DFT results

According to r2SCAN+rVV10, monolayer HfSe2 on a polar monolayer of α-In2Se3-type Al2Se3 (1×1 on 1×1 cells, the polar layer strained to fit, the polar layer's dipole towards HfSe2, which lies on its fourfold side) (remark: not checked against measurements; rough, as the gap is nearly or fully closed) has an E_VBM(HfSe2) − E_VBM(polar layer) of -0.909 eV, a HfSe2 VB edge position relative to E_vac below the polar layer of -7.764 eV, an E_CBM(HfSe2) − E_CBM(polar layer) of -1.961 eV and a vacuum-aligned CBM of HfSe2 (vacuum reference below the polar layer) of -6.831 eV.

At the r2SCAN+rVV10 level, monolayer SnSe2 on a polar monolayer of α-In2Se3-type Al2Se3 (1×1 on 1×1 cells, the polar layer strained to fit, the polar layer's dipole away from SnSe2, which lies on its sixfold side) (remark: not checked against measurements) shows an E_VBM(SnSe2) − E_VBM(polar layer) of 0.713 eV, a SnSe2 VB edge position relative to E_vac below the polar layer of -4.402 eV, an E_CBM(SnSe2) − E_CBM(polar layer) of -0.310 eV and a vacuum-aligned CBM of SnSe2 (vacuum reference below the polar layer) of -3.284 eV.

According to r2SCAN+rVV10, a PtSe2/CuBiP2S6 heterostructure (monolayer on polar monolayer) (cells: √3×√3 on 1×1, rotation: 30°, strained to fit: polar layer, its dipole: away from PtSe2, its contact side: without Cu) (remark: not checked against measurements) has an E_VBM(PtSe2) − E_VBM(polar layer) of 0.548 eV, a PtSe2 VB edge position relative to E_vac below the polar layer of -5.617 eV, an E_CBM(PtSe2) − E_CBM(polar layer) of -0.102 eV and a vacuum-aligned CBM of PtSe2 (vacuum reference below the polar layer) of -4.053 eV.

According to r2SCAN+rVV10, a SnSe2/CuBiP2Se6 heterostructure (monolayer on polar monolayer) (√3×√3 on 1×1, 30° twist, polar layer lattice-matched by strain, its polarization P directed toward SnSe2, contact at its Cu-side surface) (remark: not checked against measurements) has an E_VBM(SnSe2) − E_VBM(polar layer) of -0.483 eV, a SnSe2 VB edge position relative to E_vac below the polar layer of -6.493 eV and a vacuum-aligned CBM of SnSe2 (vacuum reference below the polar layer) of -5.351 eV.

At the optB86b-vdW level, single-layer GaSe-structured AlSe atop a polar single layer of α-In2Se3-structured Ga2Se3 ((1×1)/(1×1) supercell, polar-layer lattice strained to fit, out-of-plane dipole of the polar layer away from the GaSe-type AlSe on its sixfold side) (remark: not checked against measurements) shows a valence band offset (GaSe-type AlSe's edge minus the polar layer's) of 0.064 eV, a valence band edge of GaSe-type AlSe relative to the vacuum below the polar layer of -4.839 eV, a conduction band offset (GaSe-type AlSe's edge minus the polar layer's) of 0.939 eV and a conduction band edge of GaSe-type AlSe relative to the vacuum below the polar layer of -2.925 eV.